{"formula": "half-Heusler TiNiSn", "sg": "F-43m", "case": "(100) surface, no spin", "xc": "r²SCAN+rVV10", "surface formation energy [J m⁻²]": 2.28}
{"formula": "Hf2ReCu(331) slab", "sg": "Fm-3m", "xc": "r²SCAN+rVV10", "surface formation energy [J m⁻²]": 2.52}
{"formula": "K2Pd3Ge(10-11) slab", "sg": "R-3m", "case": "same facet, different termination", "xc": "r2SCAN meta-GGA", "surface formation energy [J m⁻²]": 0.51}
{"formula": "Pt2TiSn(111) slab", "sg": "Fm-3m", "xc": "r²SCAN+rVV10", "surface formation energy [J m⁻²]": 1.21}
{"formula": "Na2Pt", "sg": "P6/mmm", "case": "(11-21) surface", "xc": "DFT (PBE)", "surface formation energy [J m⁻²]": 0.21}
{"formula": "layered LiRhO2", "sg": "R-3m", "case": "(0001) surface, another cut", "xc": "r²SCAN+rVV10", "remark": "may be polar", "surface formation energy [J m⁻²]": 2.16}
{"formula": "TiAu2(110) slab", "sg": "I4/mmm", "xc": "DFT (PBE)", "surface formation energy [J m⁻²]": 1.18}
{"formula": "CaRh2B2(100) slab", "sg": "Fddd", "xc": "r²SCAN+rVV10", "surface formation energy [J m⁻²]": 2.02}
{"formula": "lead sulfite(100) slab", "sg": "P21/m", "xc": "r²SCAN+rVV10", "surface formation energy [J m⁻²]": 0.53}
{"formula": "ZrSbH(001) slab", "sg": "P4/nmm", "xc": "r²SCAN+rVV10", "surface formation energy [J m⁻²]": 0.80}
{"formula": "Ti5SiSb2(001) slab", "sg": "I4/mcm", "xc": "r2SCAN meta-GGA", "surface formation energy [J m⁻²]": 1.60}
{"formula": "KPtSb(11-22) slab", "sg": "P63/mmc", "xc": "r²SCAN+rVV10", "surface formation energy [J m⁻²]": 0.48}
{"formula": "samarium cobaltite(112) slab", "sg": "Pnma", "case": "spin-restricted", "xc": "r2SCAN meta-GGA", "surface formation energy [J m⁻²]": 1.66}
{"formula": "ZnAl2Rh2O7(10-11) slab", "sg": "R3m", "xc": "r2SCAN meta-GGA", "remark": "may be polar", "surface formation energy [J m⁻²]": 2.05}
{"formula": "Nb3Sb4Te3(211) slab", "sg": "Im-3m", "case": "same facet, different termination", "xc": "r2SCAN meta-GGA", "surface formation energy [J m⁻²]": 0.82}
{"formula": "KPdTe", "sg": "P4/nmm", "case": "(100) surface", "xc": "r²SCAN+rVV10", "surface formation energy [J m⁻²]": 0.27}
{"formula": "famatinite (Cu3SbS4)", "case": "(112) face", "xc": "r2SCAN meta-GGA", "surface formation energy [J m⁻²]": 0.33}
{"formula": "Hf2Bi(001) slab", "sg": "I4/mmm", "xc": "r²SCAN+rVV10", "surface formation energy [J m⁻²]": 0.90}
{"formula": "Sc5Ga3(0001) slab", "sg": "P63/mcm", "xc": "DFT (PBE)", "surface formation energy [J m⁻²]": 1.22}
{"formula": "IrCuAs4(110) slab", "sg": "P2/m", "xc": "r²SCAN+rVV10", "surface formation energy [J m⁻²]": 0.80}
{"formula": "CsSrAl5Ge(001) slab", "sg": "P4/nmm", "xc": "r²SCAN+rVV10", "surface formation energy [J m⁻²]": 0.12}
{"formula": "LaNi2Ge2(103) slab", "sg": "I4/mmm", "case": "spin-restricted", "xc": "r2SCAN meta-GGA", "surface formation energy [J m⁻²]": 1.05}
{"formula": "ordered Cs0.5K0.5Cu2Si(0001) slab", "sg": "P63/mmc", "case": "same facet, different termination", "xc": "r²SCAN+rVV10", "surface formation energy [J m⁻²]": 0.72}
{"formula": "CsRh2Pb2(001) slab", "sg": "I4/mmm", "xc": "DFT (PBE)", "surface formation energy [J m⁻²]": 0.21}
{"formula": "LaZr2W3Os3(0001) slab", "sg": "P-3m1", "xc": "r2SCAN meta-GGA", "surface formation energy [J m⁻²]": 1.49}
{"formula": "AlB2-type uranium diboride(20-21) slab", "xc": "DFT (PBE)", "surface formation energy [J m⁻²]": 2.95}
{"formula": "PtBe(001) slab", "sg": "P4/mmm", "xc": "DFT (PBE)", "surface formation energy [J m⁻²]": 1.61}
{"formula": "La4Sn3Sb8(40-1) slab", "sg": "C2/m", "xc": "r²SCAN+rVV10", "surface formation energy [J m⁻²]": 0.75}
{"formula": "CsAu4InS4", "sg": "P42/nmc", "case": "(100) surface", "xc": "r²SCAN+rVV10", "surface formation energy [J m⁻²]": 0.49}
{"formula": "LaZrTa5W3(001) slab", "sg": "P4/nmm", "xc": "r2SCAN meta-GGA", "surface formation energy [J m⁻²]": 0.73}
{"formula": "PoOCl2(001) slab", "sg": "P21/m", "xc": "r²SCAN+rVV10", "surface formation energy [J m⁻²]": 0.09}
{"formula": "SrPtP(101) slab", "sg": "I41md", "xc": "r2SCAN meta-GGA", "surface formation energy [J m⁻²]": 0.96}